First-principles data

formula	symmetry	method	PDOS(EF) of nickel 3d orbitals per eV per atom of Ni	PDOS(EF) of gallium 4s orbitals per eV per atom of Ga	PDOS(EF) of gallium 4p orbitals per eV per atom of Ga	PDOS(EF) of arsenic 4s orbitals per eV per atom of As	PDOS(EF) of arsenic 4p orbitals per eV per atom of As
GaNi9As2	P4/mmm	r²SCAN	0.51	0.009	0.091	0.013	0.29